First-principles data

crystal; space group; functional; remark; ΔEf [eV per atom]
MgMn₂Rh₃; P4/mmm, no. 123; LAK; doubtful: it includes the strain energy of another functional's geometry; -0.45
RuAl2; I4/mmm; r2SCAN; -; -0.75
Sr₂MgPd₄Sb₃; P-4m2, no. 115; r2SCAN; -; -0.87
La₆Al₂O; Fm-3m, no. 225; MACE-MPA-0 (machine-learned potential); -; -0.77